Calculated properties

Crystal	Symmetry	Case	Theory	Remark	E_surf [J m-2]	lab value
CdMgO3Zn(100) surface	#44	5.0-Å-thick slab	MACE-MPA-0 (machine-learned potential)	-	1.00	-
CN2NbZr2(010) surface	#44	6.8-Å-thick slab	SevenNet-l3i5 (machine-learned potential)	-	1.40	-
LiTaZr(10-10) surface	#194	16.5-Å-thick slab	PBE	-	1.26	-
N2VZr(10-10) surface	#166	5.4-Å-thick slab	PBEsol	-	2.35	-
Cd2Ni3Sn2(001) surface	#12	14.7-Å-thick slab	r2SCAN	doubtful: it includes the strain energy of another functional's geometry	0.98	-
Ir2Si2Zn(0001) surface	#164	11.0-Å-thick slab	WC	doubtful: it includes the strain energy of another functional's geometry	1.45	-
HfO4W(100) surface	#47	7.6-Å-thick slab	PBE	doubtful: it includes the strain energy of another functional's geometry	1.61	-
ordered RhSi0.5Ge0.5(010) surface	#26	12.9-Å-thick slab	r2SCAN	-	2.27	-
AgSeTl(010) surface	#62	4.6-Å-thick slab	PET-MAD-S 1.6 (machine-learned potential)	-	0.26	-
CoNiSi2	Pmm2	(110) surface, 4.4 Å film	PBE	-	1.26	-
ordered CuTe0.5Se0.5(11-20) surface	#187	10.1-Å-thick slab	LDA	doubtful: it includes the strain energy of another functional's geometry	0.59	-
C2PdRb2(11-20) surface	#164	8.0-Å-thick slab	PBE	doubtful: it includes the strain energy of another functional's geometry	0.34	-
InS2Ta(11-20) surface	#187	6.7-Å-thick slab	PBE	-	1.01	-
AuBiNi2(110) surface	#225	8.9-Å-thick slab	PBEsol	-	0.79	-
ordered Sn0.5Si0.5C(11-20) surface	#186	8.4-Å-thick slab	PET-OMat-S (machine-learned potential)	-	1.70	-
MgO	Fm-3m	(001) surface, 4.2 Å film	r2SCAN	-	1.10	surface energy = 1.15 J/m² (rock-salt, (001) face)
Ti3Nb2N5	Immm	(001) surface, 22.8 Å film	PET-OMat-S (machine-learned potential)	-	2.15	-
Bi2Th(100) surface	#129	11.3-Å-thick slab	PBEsol	-	1.01	-
Ge2Pt(010) surface	#58	15.5-Å-thick slab	optB88-vdW	-	1.16	-
A-type Lu2O3(0001) surface	#164	11.5-Å-thick slab	PBE	-	0.74	-
ordered Sc0.5In0.5N(10-10) surface	#166	5.6-Å-thick slab	MACE-MPA-0 (machine-learned potential)	-	1.80	-
rock-salt LiCl	Fm-3m	(001) surface, 7.7 Å film	PBEsol	-	0.18	-
NiPt	R-3m	(11-20) surface, 9.3 Å film	PET-OMat-S (machine-learned potential)	-	2.23	-
L10 InMg(101) surface	-	13.1-Å-thick slab	PET-OMat-S (machine-learned potential)	-	0.45	-